Calculated properties

formula; symmetry; case; method; remark; result
Ta2VS6; P-31m; -; MACE-MPA-0 (machine-learned potential); doubtful: it includes the strain energy of another functional's geometry; ΔH_f -0.98 eV atom⁻¹
SrPbSn2O6; I-42m; +1.5% biaxial strain in the (100) plane; DFT-HSE06; -; "onset of the high-absorption region (α ≥ 10/μm) 4.730 eV; optical reflectivity at a wavelength of 589 nm 12.51 %; n(589 nm) 2.094; k at 589 nm 0.000; n(193 nm) 2.395; k at 193 nm 0.938"
Sr2ZnPAs; Cmc21; -; PBEsol+D3; doubtful: it includes the strain energy of another functional's geometry; ΔH_f -0.97 eV atom⁻¹
cubic ordered Mg0.5Zn0.5Pd; Pm-3m, no. 221; -; DFT (LDA); doubtful: it includes the strain energy of another functional's geometry; energy relative to the Fm-3m ordering 5.629 meV per atom
rhombohedral Sr2PtCd; R3m, no. 160; -; PET-MAD-S 1.6 (machine-learned potential); -; V/N 36.4 Å^3/atom
Zn4SeTe2S; Cm; -; optB88-vdW; -; V/N 25.2 Å^3/atom
orthorhombic Fe5Co6Ga; Cmmm, no. 65; under +1.5% shear between [001] and [010]; DFT-PBEsol; -; "mean nearest-neighbour distance 2.404 Å; minimum first-shell distance around Fe 2.384 Å; largest Fe–ligand distance in the first coordination shell 2.464 Å"
Ni5CuAl4; P4/mmm; -; vdW-DF-cx; doubtful: it includes the strain energy of another functional's geometry; ΔH_f -0.54 eV atom⁻¹
orthorhombic AlB3N2P2; Pmm2, no. 25; -; GFN1-xTB (tight binding); -; N(E) within ~0.2 eV of E_F 0.150 states/eV per atom
Sc5GeTe4; I4/m; +3% shear strain between [100] and [001]; DFT-r2SCAN; -; "N(E) within ~0.2 eV of E_F 0.613 states/eV per atom; strain energy E_s 2.064 meV per atom; shear stress σ_s 0.881 GPa"
orthorhombic TiVMo2N2; Amm2, no. 38; -; DFT-HSE06; -; ΔH_f -0.74 eV atom⁻¹
cubic Y3SnN; Pm-3m, no. 221; -; N12-SX; -; calculated E_g 0.00 eV
triclinic C8H9NSe; P-1, no. 2; -; HSEsol; -; calculated E_g^dir 2.881 eV
tetragonal Zn4NiAgGa2; P4/mmm, no. 123; -; DFT-PBEsol; -; ΔH_f -0.01 eV atom⁻¹
triclinic C4H4GaI3N2; P-1, no. 2; +0.8% isotropic strain within the (001) plane; GLLB-SC; -; calculated E_g^dir 3.799 eV
monoclinic SnF4; C2/c, no. 15; at a pressure of 3 GPa; r²SCAN+D3(BJ); -; wavenumber of the lowest-lying optical phonon at the Brillouin zone centre (negative if imaginary) 123.7 cm⁻¹
monoclinic Si2HCl5; P2_1/c, no. 14; at a pressure of 1.5 GPa; rVV10; without LO-TO splitting; top zone-centre optical mode 2234 cm⁻¹
rhombohedral CB4Cl6O; R3m, no. 160; -; r²SCAN+D3(BJ); doubtful; directionally averaged hole effective mass (harmonic mean) 6.175 m_e
PtFeCo6; Cmmm; -; DFT-r2SCAN; -; "polycrystalline longitudinal sound velocity 5.402 km s⁻¹; polycrystalline shear wave velocity 2.745 km s⁻¹; Θ_D (elastic) 403.8 K"
tetragonal LuNiC2; P4/nmm, no. 129; -; DFT-HSE06; -; "N(E) within ~0.2 eV of E_F 0.281 states/eV per atom; shear modulus (VRH average) 97.72 GPa; Young's modulus (Voigt–Reuss–Hill average) 249.6 GPa; c11 295.7 GPa; c12 149.3 GPa; c13 98.69 GPa"
C4H10Br2AuN10; P-1; -; DFT-r2SCAN; doubtful: the cells may be in different spin or electronic states, so their differences needn't come from the stated change; calculated E_g 0.00 eV
Pd2Te; P63/mmc; -; MS0; -; ΔH_f -0.35 eV atom⁻¹
orthorhombic ordered Hf0.5Zr0.5Cr3N4; Fmmm, no. 69; -; DFT-r2SCAN; not the ground state; V/N 9.9 Å^3/atom
tetragonal CuLi8; I4/mmm, no. 139; -; PET-OMat-S (machine-learned potential); -; V/N 17.5 Å^3/atom